Simulation summary

BaTaSe<sub>3</sub> (P6<sub>3</sub>/mmc) by r2SCAN+rVV10 → plasma frequency 2.36 eV, rms electron group velocity at E<sub>F</sub> 4.74 ×10⁵ m/s, ρλ 47.4 ×10⁻¹⁶ Ω m², smallest intraband plasma frequency 1.61 eV, max. plasma freq. 3.40 eV, ρλ product along the best axis 27.5 ×10⁻¹⁶ Ω m²
La<sub>2</sub>AuZn<sub>3</sub>Al<sub>4</sub> (P-4m2) by r²SCAN → abs. cross section per particle volume (small sphere in water, 400–700 nm) 14 μm²/μm³, abs. cross section per particle volume (small sphere in water, 700–1350 nm) 5.6 μm²/μm³
C12H12CdN10O2 (P21/c) by r2SCAN+rVV10 → electron effective mass m<sub>e</sub>* at 7° from c 3.8 m_e, effective electron mass in the b direction 4.7 m_e, effective mass of conduction electrons along a direction inclined 7° to the reciprocal lattice vector a* 19 m_e
SrLaCuAlO<sub>5</sub> (Pbcm) by r²SCAN → band-gap shift per unit pressure 0.7 meV/GPa, computed slope of E<sub>g</sub> versus the natural logarithm of volume -0.07 eV, computed derivative of the smallest direct gap with respect to ln V -0.56 eV, normalized volume derivative of the magnetic moment, (V/M)(dM/dV) 0.13, hydrostatic bulk modulus 104 GPa